cubic SrLaZnIn intermetallic [F-43m] | r²SCAN+SOC | electronic DOS in a window of about ±0.2 eV centered on the Fermi energy 0.544 states/eV per atom | average Fermi velocity 3.703 10⁵ m/s